r2SCAN+rVV10 predicts that a neutral Te vacancy (V_Te) in Tl₇Ag₃₆Te₂₂ in Fm3̄m, no. 225 (Te-rich chemical potentials, position 48i, (x, y, z) = (0.5, 0.16, 0.16)) has a ΔEf of 1.58 eV.

r²SCAN predicts that a neutral Ge vacancy (V_Ge) in Gd₂GeO₅ in P2₁/c, no. 14 (Ge-rich conditions) has a ΔEf of 8.01 eV.

r2SCAN+rVV10 gives a neutral Ba vacancy in BaCd2P2 in P-3m1 (Ba-rich) a ΔEf of 4.95 eV.

r²SCAN predicts that a neutral Sm vacancy (V_Sm) in SmIr₂Ge₂ in P4/nmm, no. 129 (Sm-rich conditions) has a ΔEf of 4.68 eV.

r²SCAN predicts that a neutral Fe vacancy (V_Fe) in FeTi₄S₈ in C2/m, no. 12 (Fe-rich conditions) has a ΔEf of 0.55 eV.

r²SCAN predicts that a neutral O vacancy (V_O) in Ba₃SrNb₂O₉ in P6₃/m, no. 176 (6h position, fractional coordinates 0.48, 0.04, 0.25, under oxygen-rich conditions) has a ΔEf of 5.64 eV.

r²SCAN predicts that a neutral Ca vacancy in K2NiF4-type Ca2GeO4 in I4/mmm (Ca-rich) (remark: Another defect let the crystal relax to a form that is 4 meV per atom lower, so the crystal is unstable at 0 K) has a ΔEf of 9.07 eV.

r²SCAN gives a neutral Co vacancy (V_Co) in MoCoB in Pnma, no. 62 (Co-rich conditions) a ΔEf of 2.13 eV.

r²SCAN predicts that a neutral O vacancy (V_O) in In₆WO₁₂ in R3̄, no. 148 (18f (0.02, 0.22, 0.39), under oxygen-rich growth conditions) has a ΔEf of 3.95 eV.

r²SCAN gives a neutral O vacancy (V_O) in anti-CdI2-type dititanium monoxide (O-rich conditions) a ΔEf of 5.79 eV.

r²SCAN predicts that a neutral Mg vacancy (V_Mg) in zinc-blende magnesium sulphide (Mg-rich conditions) has a ΔEf of 6.79 eV.

r²SCAN gives a neutral Te vacancy (V_Te) in double perovskite strontium copper tellurate (Te-rich conditions) a ΔEf of 8.94 eV.